First-principles data

Formula & Symmetry & System & Theory & Remark & Work function Φ [eV] \\
\hline
Ni4Zn & I4/m & (110) surface, 3.9 Å film & GGA-PBEsol & - & 4.55 \\
Sn6CuAu2Ni3 (10-10) & P-31m & 18.3 Å slab & GGA-PBEsol & - & 4.61 \\
ZnAgHf (001) & P4/nmm & 10.7 Å slab & GGA-PBEsol & - & 4.34 \\
YSc2S3 & P-3m1 & (11-20) surface, 3.7 Å film & GGA-PBEsol & - & 2.97 \\
Ni2CuSb & Fm-3m & (110) surface, 6.3 Å film & MS-B86bl & - & 4.51 \\
Ag2RhCa8 (110) & C2/m & 10.0 Å slab & GGA-PBEsol & - & 2.74 \\
Pd2Au4In3 & - & (001) film, about 8 Å thick (on the ordered crystal's own axes) & WC & - & 4.62 \\
L12 ZrPt3 & Pm-3m & (111) surface, 4.6 Å film & vdW-DF-cx & - & 4.99 \\
RhU2C2 (001) & I4/mmm & 18.5 Å slab & PBEsol+SOC & doubtful & 3.21 \\
ScPtSn & - & (110) film, about 9 Å thick, with Au for the outermost Pt & DFT-LDA & - & 4.46 \\
MoNiSi & Pnma & (100) surface, 8.9 Å film & HSE & - & 4.82 \\
Ru2Rh2NiAl5 & - & (110) film, about 8 Å thick, with Cu for the outermost Ru & vdW-DF3-opt1 & - & 4.96 \\
LaPdGeP & P4/nmm & (100) surface, 8.3 Å film & HSE12s & - & 3.74 \\
Al5Pd2Zr (100) & I4/mmm & 8.2 Å slab & r²SCAN+D3(BJ)-ATM & - & 4.55 \\
Cu5Sc6Mg (010) & Cmmm & 6.9 Å slab & BEEF-vdW & - & 3.56 \\
ScPt2In & - & (110) film, about 7 Å thick, with Sn for the outermost In & HSE12s+SOC & doubtful & 4.33 \\
Ca2Zn3Al & P63/mmc & (10-10) surface, 4.8 Å film & HSE & - & 2.87 \\
BiIn5Ag2Ni2 (11-20) & P3m1 & 4.5 Å slab & HSE & - & 4.03 \\
Rh2ScSi (100) & I4/mmm & 6.2 Å slab & HSE & - & 4.09 \\
CoGa2 & I4/mmm & (100) surface, 7.9 Å film & TM & - & 4.56 \\
Ga3PtLa (100) & I4mm & 6.5 Å slab & r²SCAN & - & 4.02 \\
triiron aluminide & - & (10-10) thin film, film thickness ca. 9 Å, Miller–Bravais indices {10-10} in the underlying hexagonal lattice & MS-B86bl & - & 4.39 \\
Hf3Zr3GaBi2 & P-62m & (10-10) surface, 6.6 Å film & GGA-PBEsol & - & 3.80 \\
VHf2S4Te2 & C2/m & nanosheet, number of layers: 2 & rVV10 & - & 5.53 \\